| compound | system | functional | remark | result |
|---|---|---|---|---|
| wet-etch step in which HF and H3O⁺ in water jointly break the Al-O bond of the Al2O3 cluster model AlCl2(H2O)-OAl(OH)2(H2O) | 3 further explicit waters, etchant at 1 mol/L, its parts already together, a path on which the metal first binds the new group | ωB97M-V/SMD//B3LYP-D4 | this method missed its lab check; includes the metal's uptake of water; the metal may hold too few waters; forms with a further bridge, which can be much lower, were left out | Gibbs energy of the reactant complex relative to the separated reactants (25 °C) -84.5 kJ/mol; Gibbs energy of the first transition state relative to the separated reactants (Al-F forms and H transfer, 25 °C) -52.0 kJ/mol; Gibbs energy of the intermediate relative to the separated reactants (with the bond whole and a new group other than water on the metal, 25 °C) -114.2 kJ/mol; Gibbs energy of the second transition state relative to the separated reactants (Al-O breaks, 25 °C) -68.5 kJ/mol; Gibbs energy of the product complex relative to the separated reactants (25 °C) -79.1 kJ/mol |
| the aqueous cleavage of the Si-Ge bond of Si(OH)2F-GeH3 (a cluster model of SiGe) by F⁻ | 3 further explicit waters, etchant at 1 mol/L, associative path | PBE0-D3(BJ)/SMD//B3LYP-D4 | this method missed its lab check | Gibbs energy of the reactant complex relative to the separated reactants (25 °C) 5.0 kJ/mol; Gibbs energy of the first transition state relative to the separated reactants (Si-F forms, 25 °C) 28.1 kJ/mol; Gibbs energy of the first intermediate relative to the separated reactants (adduct, 25 °C) 8.3 kJ/mol; Gibbs energy of the second transition state relative to the separated reactants (Si-Ge breaks, 25 °C) 36.7 kJ/mol; Gibbs energy of the second intermediate relative to the separated reactants (with the bond broken and a new group on the center, 25 °C) 6.3 kJ/mol; Gibbs energy of the third transition state relative to the separated reactants (H transfer, 25 °C) 7.6 kJ/mol |
| aqueous Si-O scission with H2F3⁻ as the etching species (Si(OH)2F-OSi(OH)3 cluster for SiO2) | 3 further explicit waters, etchant at 1 mol/L, associative path | r2SCAN-D4/SMD//B3LYP-D4 | this method missed its lab check | Gibbs energy of the reactant complex relative to the separated reactants (25 °C) -20.7 kJ/mol |
| the aqueous cleavage of the Ti-N bond of Ti(OOH)(OH)2-NHTi(OH)3 (a cluster model of titanium nitride in peroxide) by OH⁻ | 3 further explicit waters, etchant at 1 mol/L, hydrolysis | PBE0-D3(BJ)/SMD//B3LYP-D4 | this method missed its lab check; includes the metal's uptake of water; the metal may hold too few waters; forms with a further bridge, which can be much lower, were left out | Gibbs energy of the reactant complex relative to the separated reactants (25 °C) -35.1 kJ/mol |
| aqueous Si-Ge scission with OH⁻ as the etching species (Si(GeH3)(SiH3)(OH)-GeH3 cluster for SiGe) | 3 further explicit waters, etchant at 1 mol/L, associative path | PBE0-D3(BJ)/SMD//B3LYP-D4 | this method missed its lab check | Gibbs energy of the reactant complex relative to the separated reactants (25 °C) -17.4 kJ/mol; Gibbs energy of the first transition state relative to the separated reactants (Si-O forms, 25 °C) 48.1 kJ/mol; Gibbs energy of the first intermediate relative to the separated reactants (adduct, 25 °C) 10.9 kJ/mol; Gibbs energy of the second intermediate relative to the separated reactants (with the bond broken and a new group on the center, 25 °C) -10.0 kJ/mol; Gibbs energy of the third transition state relative to the separated reactants (H transfer, 25 °C) -0.1 kJ/mol; Gibbs energy of the product complex relative to the separated reactants (25 °C) -63.0 kJ/mol |
| cleavage of the Ga-O bond in Ga(OH)2(H2O)-OSi(OH)3 (a model cluster for Ga silicate) by aqueous HCl | 3 further explicit waters, etchant at 1 mol/L, its parts already together, a path on which the metal first binds the new group | ωB97M-V/C-PCM//B3LYP-D4 | this method missed its lab check; includes the metal's uptake of water; the metal may hold too few waters; forms with a further bridge, which can be much lower, were left out | Gibbs energy of the reactant complex relative to the separated reactants (25 °C) -46.4 kJ/mol |
| aqueous Cd-Se scission with OH⁻ as the etching species (Cd(OH)(H2O)2-SeH cluster for CdSe) | 3 further explicit waters, etchant at 1 mol/L, hydrolysis | ωB97M-V/SMD//B3LYP-D4 | this method missed its lab check; includes the metal's uptake of water; the metal may hold too few waters | Gibbs energy of the reactant complex relative to the separated reactants (25 °C) -20.1 kJ/mol; Gibbs energy of the transition state relative to the separated reactants (Cd-Se breaks, 25 °C) 37.7 kJ/mol; Gibbs energy of the product complex relative to the separated reactants (25 °C) 25.9 kJ/mol |
| Si–H bond cleavage in SiH2(OH)-H by H2O in aqueous solution | 3 further explicit waters, in pure water, associative path | PBE0-D3(BJ)/SMD//B3LYP-D4 | this method missed its lab check | Gibbs energy of the reactant complex relative to the separated reactants (25 °C) 7.0 kJ/mol; Gibbs energy of the intermediate relative to the separated reactants (adduct, 25 °C) 85.8 kJ/mol; Gibbs energy of the second transition state relative to the separated reactants (Si-H breaks and H transfer, 25 °C) 94.5 kJ/mol; Gibbs energy of the product complex relative to the separated reactants (25 °C) -68.3 kJ/mol |
| the aqueous cleavage of the Si-N bond of Si(OH)2F-NHSiH3 (a cluster model of silicon nitride) by HF2⁻ with NH4⁺ | 3 further explicit waters, etchant at 1 mol/L, its parts already together, associative path | ωB97M-V/C-PCM//B3LYP-D4 | this method missed its lab check | Gibbs energy of the reactant complex relative to the separated reactants (25 °C) 18.6 kJ/mol; Gibbs energy of the first transition state relative to the separated reactants (Si-F forms, 25 °C) 51.4 kJ/mol; Gibbs energy of the first intermediate relative to the separated reactants (adduct, 25 °C) 17.9 kJ/mol; Gibbs energy of the second transition state relative to the separated reactants (H transfer, 25 °C) 30.5 kJ/mol; Gibbs energy of the second intermediate relative to the separated reactants (adduct, 25 °C) -0.1 kJ/mol; Gibbs energy of the third transition state relative to the separated reactants (Si-N breaks, 25 °C) 7.9 kJ/mol |
| aqueous cleavage of the Si-Si bond of SiH(OSiH3)(SiH3)-SiH3 (a cluster model of silicon's native oxide) by F⁻ with NH4⁺ | 3 further explicit waters, etchant at 1 mol/L, its parts already together, associative path | r2SCAN-D4/SMD//B3LYP-D4 | this method missed its lab check | Gibbs energy of the reactant complex relative to the separated reactants (25 °C) 17.9 kJ/mol; Gibbs energy of the first intermediate relative to the separated reactants (adduct, 25 °C) 32.1 kJ/mol; Gibbs energy of the second intermediate relative to the separated reactants (with the bond broken and a new group on the center, 25 °C) 66.4 kJ/mol; Gibbs energy of the third transition state relative to the separated reactants (2 H transfers, 25 °C) 67.7 kJ/mol; Gibbs energy of the product complex relative to the separated reactants (25 °C) -63.0 kJ/mol |
| H3PO4-promoted hydrolytic cleavage of the Si(NH2)2-NH bond (Si–N) in cyclic Si(NH2)2NH(SiH2NH) (a cluster model for silicon nitride) in water | 3 further explicit waters, etchant at 1 mol/L, associative path | ωB97M-V/C-PCM//B3LYP-D4 | this method missed its lab check | Gibbs energy of the reactant complex relative to the separated reactants (25 °C) 5.8 kJ/mol; Gibbs energy of the first transition state relative to the separated reactants (Si-O forms, 25 °C) 17.4 kJ/mol; Gibbs energy of the first intermediate relative to the separated reactants (adduct, 25 °C) 18.2 kJ/mol; Gibbs energy of the second intermediate relative to the separated reactants (adduct, 25 °C) -17.1 kJ/mol; Gibbs energy of the third transition state relative to the separated reactants (H transfer, 25 °C) -13.1 kJ/mol |
| Si-O bond breaking by acid hydrolysis (H3O⁺, aqueous) in the Si(CH3)2(OH)-OH cluster model of a low-dielectric-constant organosilicate | 3 further explicit waters, etchant at 1 mol/L, associative path | ωB97M-V/SMD//B3LYP-D4 | this method missed its lab check; probably too high, as the hydronium must stay beside the bond | Gibbs energy of the reactant complex relative to the separated reactants (25 °C) 30.3 kJ/mol; Gibbs energy of the intermediate relative to the separated reactants (adduct, 25 °C) 73.8 kJ/mol; Gibbs energy of the product complex relative to the separated reactants (25 °C) 29.5 kJ/mol |
| the aqueous cleavage of the Si-H bond of Si-H on the dimer of a nine-atom cage cut from Si(100) and capped with H (a cluster model of silicon) by OH⁻ with N(CH3)4⁺ | 3 further explicit waters, etchant at 1 mol/L, its parts already together, associative path | ωB97M-V/SMD//B3LYP-D4 | this method missed its lab check | Gibbs energy of the reactant complex relative to the separated reactants (25 °C) 23.0 kJ/mol; Gibbs energy of the first transition state relative to the separated reactants (Si-O forms, 25 °C) 44.5 kJ/mol; Gibbs energy of the intermediate relative to the separated reactants (adduct, 25 °C) 16.8 kJ/mol; Gibbs energy of the second transition state relative to the separated reactants (Si-H breaks and H transfer, 25 °C) 65.8 kJ/mol; Gibbs energy of the product complex relative to the separated reactants (25 °C) -62.8 kJ/mol |
| HO2⁻ cleavage of the Si–N bond in Si(NH2)2(OH)–NH2 (Si3N4 cluster model) in aqueous solution, without O–O bond scission | 3 further explicit waters, etchant at 1 mol/L, associative path | LC-ωPBE-D3(BJ)/SMD//B3LYP-D4 | this method missed its lab check | Gibbs energy of the reactant complex relative to the separated reactants (25 °C) 4.2 kJ/mol; Gibbs energy of the first transition state relative to the separated reactants (Si-O forms, 25 °C) 40.6 kJ/mol; Gibbs energy of the first intermediate relative to the separated reactants (adduct, 25 °C) 20.3 kJ/mol; Gibbs energy of the second transition state relative to the separated reactants (H transfer, 25 °C) 30.8 kJ/mol; Gibbs energy of the second intermediate relative to the separated reactants (adduct, 25 °C) 9.1 kJ/mol; Gibbs energy of the third transition state relative to the separated reactants (H transfer, 25 °C) 12.9 kJ/mol |
| aqueous Si-N scission with H2PO4⁻ as the etching species (Si(CH3)3-NHSiH3 cluster for SiCN) | 3 further explicit waters, etchant at 1 mol/L, direct path with no adduct | PBE0-D3(BJ)/SMD//B3LYP-D4 | this method missed its lab check | Gibbs energy of the reactant complex relative to the separated reactants (25 °C) 13.1 kJ/mol; Gibbs energy of the transition state relative to the separated reactants (Si-O forms and Si-N breaks, 25 °C) 88.2 kJ/mol; Gibbs energy of the product complex relative to the separated reactants (25 °C) -29.1 kJ/mol |
| aqueous reaction SiF2NH(SiH2NH) (ring cluster model of silicon nitride) + HF2⁻ with Si–N cleavage at SiF2-NH | 3 further explicit waters, etchant at 1 mol/L, associative path | ωB97M-V/SMD//B3LYP-D4 | this method missed its lab check | Gibbs energy of the reactant complex relative to the separated reactants (25 °C) 26.5 kJ/mol; Gibbs energy of the first intermediate relative to the separated reactants (adduct, 25 °C) -10.6 kJ/mol; Gibbs energy of the second transition state relative to the separated reactants (2 H transfers, 25 °C) -10.0 kJ/mol; Gibbs energy of the second intermediate relative to the separated reactants (adduct, 25 °C) -69.9 kJ/mol; Gibbs energy of the third intermediate relative to the separated reactants (adduct, 25 °C) -71.3 kJ/mol; Gibbs energy of the third transition state relative to the separated reactants (Si-N breaks, 25 °C) -69.2 kJ/mol |
| oxidation of the Si-Si linkage in SiH(SiH3)2-SiH3 (a molecular model of silicon) in aqueous media with H2O2 as the oxidant | 2 further explicit waters, etchant at 1 mol/L, multistep oxidation | PBE0-D3(BJ)/SMD//B3LYP-D4 | this method missed its lab check | Gibbs energy of the reactant complex relative to the separated reactants (25 °C) 27.0 kJ/mol; Gibbs energy of the first transition state relative to the separated reactants (Si-O forms, 25 °C) 126.3 kJ/mol; Gibbs energy of the intermediate relative to the separated reactants (with the bond whole, 25 °C) 110.0 kJ/mol; Gibbs energy of the second transition state relative to the separated reactants (Si-O forms, Si-Si breaks, O-O breaks and H transfer, 25 °C) 117.6 kJ/mol; Gibbs energy of the product complex relative to the separated reactants (25 °C) -431.2 kJ/mol |
| the aqueous cleavage of the Ge-O bond of Ge(GeH3)2(OH)-OGeH3 (a cluster model of germanium's native oxide) by F⁻ | 3 further explicit waters, etchant at 1 mol/L, associative path | r2SCAN-D4/SMD//B3LYP-D4 | this method missed its lab check | Gibbs energy of the reactant complex relative to the separated reactants (25 °C) 20.8 kJ/mol; Gibbs energy of the first transition state relative to the separated reactants (Ge-F forms, 25 °C) 45.0 kJ/mol; Gibbs energy of the intermediate relative to the separated reactants (adduct, 25 °C) 35.5 kJ/mol; Gibbs energy of the second transition state relative to the separated reactants (Ge-O breaks and H transfer, 25 °C) 65.3 kJ/mol; Gibbs energy of the product complex relative to the separated reactants (25 °C) 49.5 kJ/mol |
| aqueous In-O scission with HF2⁻ as the etching species (In(OH)2(H2O)-OIn(OH)2(H2O) cluster for In2O3) | 3 further explicit waters, etchant at 1 mol/L, a path on which the metal first binds the new group | ωB97M-V/C-PCM//B3LYP-D4 | this method missed its lab check; includes the metal's uptake of water; the metal may hold too few waters; forms with a further bridge, which can be much lower, were left out | Gibbs energy of the reactant complex relative to the separated reactants (25 °C) -87.5 kJ/mol; Gibbs energy of the first transition state relative to the separated reactants (In-F forms and In-O breaks, 25 °C) -60.9 kJ/mol; Gibbs energy of the first intermediate relative to the separated reactants (with the bond whole and a new group other than water on the metal, 25 °C) -107.8 kJ/mol |
| the aqueous cleavage of the Si-Cl bond of Si(SiH3)3-Cl (a cluster model of silicon after a halogen's etch) by HF2⁻ | no further explicit waters, etchant at 1 mol/L, associative path | DLPNO-CCSD(T)/CBS//B3LYP-D4 plus ωB97M-V/SMD solvation | this method missed its lab check; with so few waters the separated reactants lie too high, so the etchant seems too reactive | Gibbs energy of the reactant complex relative to the separated reactants (25 °C) 28.0 kJ/mol; Gibbs energy of the intermediate relative to the separated reactants (adduct, 25 °C) -19.2 kJ/mol; Gibbs energy of the product complex relative to the separated reactants (25 °C) -33.5 kJ/mol |
| hydrolytic cleavage of the silicon–oxygen bond of the SiO2 model compound Si(OH)2F-OSiH3 by H2O in an aqueous medium | no further explicit waters, etchant at 1 mol/L, associative path | ωB97M-V/C-PCM//B3LYP-D4 | this method missed its lab check | Gibbs energy of the reactant complex relative to the separated reactants (25 °C) 6.0 kJ/mol; Gibbs energy of the first transition state relative to the separated reactants (Si-O forms, 25 °C) 39.5 kJ/mol; Gibbs energy of the intermediate relative to the separated reactants (adduct, 25 °C) 40.2 kJ/mol; Gibbs energy of the second transition state relative to the separated reactants (Si-O breaks and H transfer, 25 °C) 125.2 kJ/mol; Gibbs energy of the product complex relative to the separated reactants (25 °C) 25.2 kJ/mol |
| aqueous oxidation of the Si-H bond of SiH-H on an edge of a ten-atom cage cut from silicon and capped with H, as on a (100) face (a cluster model of silicon) by H2SO5 | 3 further explicit waters, etchant at 1 mol/L, its parts already together, one-step oxidation | ωB97M-V/C-PCM//B3LYP-D4 | this method missed its lab check | Gibbs energy of the reactant complex relative to the separated reactants (25 °C) 36.4 kJ/mol; Gibbs energy of the product complex relative to the separated reactants (25 °C) -397.8 kJ/mol |
| Si–Si bond oxidation in SiH2(SiH3)-SiH3 (Si cluster model) by aqueous HO2⁻ | 6 further explicit waters, etchant at 1 mol/L, multistep oxidation | ωB97M-V/SMD//B3LYP-D4 | this method missed its lab check | Gibbs energy of the reactant complex relative to the separated reactants (25 °C) 31.3 kJ/mol; Gibbs energy of the first transition state relative to the separated reactants (Si-O forms, 25 °C) 34.1 kJ/mol; Gibbs energy of the intermediate relative to the separated reactants (with the bond whole, 25 °C) 22.5 kJ/mol; Gibbs energy of the second transition state relative to the separated reactants (Si-O forms, Si-Si breaks and O-O breaks, 25 °C) 58.1 kJ/mol; Gibbs energy of the product complex relative to the separated reactants (25 °C) -491.3 kJ/mol |
| the aqueous cleavage of the Si-N bond of Si(NHSiH3)(NH2)2-NHSiH3 (a cluster model of silicon nitride) by F⁻ with NH4⁺ | 3 further explicit waters, etchant at 1 mol/L, its parts already together, associative path | r2SCAN-D4/SMD//B3LYP-D4 | this method missed its lab check | Gibbs energy of the reactant complex relative to the separated reactants (25 °C) 14.5 kJ/mol; Gibbs energy of the first transition state relative to the separated reactants (Si-F forms, 25 °C) 43.7 kJ/mol; Gibbs energy of the first intermediate relative to the separated reactants (adduct, 25 °C) 28.6 kJ/mol; Gibbs energy of the second transition state relative to the separated reactants (H transfer, 25 °C) 30.8 kJ/mol; Gibbs energy of the second intermediate relative to the separated reactants (adduct, 25 °C) 21.6 kJ/mol; Gibbs energy of the third transition state relative to the separated reactants (Si-N breaks, 25 °C) 34.5 kJ/mol |
| Ti–O cleavage reaction Ti(OH)3–OSi(OH)3 + HF + H3O⁺ in water (titanium silicate cluster model) | 3 further explicit waters, etchant at 1 mol/L, its parts already together, a path on which the metal first binds the new group | ωB97M-V/C-PCM//B3LYP-D4 | this method missed its lab check; includes the metal's uptake of water; the metal may hold too few waters; forms with a further bridge, which can be much lower, were left out | Gibbs energy of the reactant complex relative to the separated reactants (25 °C) -27.7 kJ/mol; Gibbs energy of the first intermediate relative to the separated reactants (with the bond whole and a new group other than water on the metal, 25 °C) -78.9 kJ/mol; Gibbs energy of the second intermediate relative to the separated reactants (with the bond whole and a new group other than water on the metal, 25 °C) -50.9 kJ/mol; Gibbs energy of the third transition state relative to the separated reactants (Ti-O breaks, 25 °C) -30.6 kJ/mol; Gibbs energy of the product complex relative to the separated reactants (25 °C) -46.8 kJ/mol |
| the aqueous cleavage of the Mo-O bond of MoO2(OH)-OMoO2OH (a cluster model of MoO3) by F⁻ | no further explicit waters, etchant at 1 mol/L, a path on which the metal first binds the new group | ωB97M-V/C-PCM//B3LYP-D4 | this method missed its lab check; includes the metal's uptake of water; the metal may hold too few waters; with so few waters the separated reactants lie too high, so the etchant seems too reactive; forms with a further bridge, which can be much lower, were left out | Gibbs energy of the reactant complex relative to the separated reactants (25 °C) -99.1 kJ/mol; Gibbs energy of the first transition state relative to the separated reactants (Mo-F forms and H transfer, 25 °C) -96.7 kJ/mol; Gibbs energy of the intermediate relative to the separated reactants (with the bond whole and a new group other than water on the metal, 25 °C) -120.3 kJ/mol; Gibbs energy of the product complex relative to the separated reactants (25 °C) -106.5 kJ/mol |
| the aqueous cleavage of the Si-H bond of Si(OH)3-H by OH⁻ with N(CH3)4⁺ | 3 further explicit waters, etchant at 1 mol/L, its parts already together, associative path | r2SCAN-D4/SMD//B3LYP-D4 | this method missed its lab check | Gibbs energy of the reactant complex relative to the separated reactants (25 °C) -25.7 kJ/mol; Gibbs energy of the first transition state relative to the separated reactants (Si-O forms, 25 °C) 25.6 kJ/mol; Gibbs energy of the intermediate relative to the separated reactants (adduct, 25 °C) 5.7 kJ/mol; Gibbs energy of the second transition state relative to the separated reactants (Si-H breaks and H transfer, 25 °C) 29.2 kJ/mol; Gibbs energy of the product complex relative to the separated reactants (25 °C) -104.7 kJ/mol |
| reaction in which HF2⁻ cleaves the Ti–N bond of Ti(OH)3-NH2, a model fragment of an oxidised titanium nitride surface, in an aqueous medium | 3 further explicit waters, etchant at 1 mol/L, a path on which the metal first binds the new group | r2SCAN-D4/SMD//B3LYP-D4 | this method missed its lab check; includes the metal's uptake of water; the metal may hold too few waters | Gibbs energy of the reactant complex relative to the separated reactants (25 °C) -16.1 kJ/mol; Gibbs energy of the second transition state relative to the separated reactants (Ti-F forms, 25 °C) -30.8 kJ/mol |
| aqueous Si-O scission with HF2⁻ as the etching species (Si(OSiH3)(OH)2-OSiH3 cluster for SiO2) | 2 further explicit waters, etchant at 1 mol/L, associative path | ωB97M-V/SMD//B3LYP-D4 | this method missed its lab check | Gibbs energy of the reactant complex relative to the separated reactants (25 °C) 11.4 kJ/mol; Gibbs energy of the first transition state relative to the separated reactants (Si-F forms, 25 °C) 43.3 kJ/mol; Gibbs energy of the first intermediate relative to the separated reactants (adduct, 25 °C) 31.7 kJ/mol; Gibbs energy of the second intermediate relative to the separated reactants (adduct, 25 °C) 34.3 kJ/mol; Gibbs energy of the third transition state relative to the separated reactants (Si-O breaks, 25 °C) 37.3 kJ/mol; Gibbs energy of the product complex relative to the separated reactants (25 °C) 13.5 kJ/mol |
| the aqueous oxidation of the Si-H bond of Si(OH)-H on an edge of a ten-atom cage cut from silicon and capped with H, as on a (100) face (a cluster model of silicon) by ClO⁻ | 3 further explicit waters, etchant at 1 mol/L, multistep oxidation | r2SCAN-D4/SMD//B3LYP-D4 | this method missed its lab check | Gibbs energy of the reactant complex relative to the separated reactants (25 °C) 10.3 kJ/mol; Gibbs energy of the first transition state relative to the separated reactants (Si-O forms, 25 °C) 30.9 kJ/mol; Gibbs energy of the intermediate relative to the separated reactants (adduct, 25 °C) 26.4 kJ/mol; Gibbs energy of the second transition state relative to the separated reactants (H-O forms, Si-H breaks and O-Cl breaks, 25 °C) 20.2 kJ/mol; Gibbs energy of the product complex relative to the separated reactants (25 °C) -404.0 kJ/mol |
| the aqueous cleavage of the Si-F bond of Si(SiH3)3-F (a cluster model of silicon after a halogen's etch) by water | 4 further explicit waters, in pure water, associative path | r2SCAN-D4/SMD//B3LYP-D4 | this method missed its lab check | Gibbs energy of the reactant complex relative to the separated reactants (25 °C) 24.5 kJ/mol; Gibbs energy of the first intermediate relative to the separated reactants (adduct, 25 °C) 35.9 kJ/mol; Gibbs energy of the second intermediate relative to the separated reactants (adduct, 25 °C) 67.6 kJ/mol; Gibbs energy of the product complex relative to the separated reactants (25 °C) 23.8 kJ/mol |
| the aqueous cleavage of the Si-N bond of Si(NH2)3-NH2 (a cluster model of silicon nitride) by HF | 6 further explicit waters, etchant at 1 mol/L, associative path | PBE0-D3(BJ)/SMD//B3LYP-D4 | this method missed its lab check | Gibbs energy of the reactant complex relative to the separated reactants (25 °C) -16.9 kJ/mol; Gibbs energy of the first transition state relative to the separated reactants (Si-F forms, 25 °C) 11.4 kJ/mol; Gibbs energy of the intermediate relative to the separated reactants (adduct, 25 °C) -47.1 kJ/mol; Gibbs energy of the second transition state relative to the separated reactants (Si-N breaks, 25 °C) -22.3 kJ/mol; Gibbs energy of the product complex relative to the separated reactants (25 °C) -95.0 kJ/mol |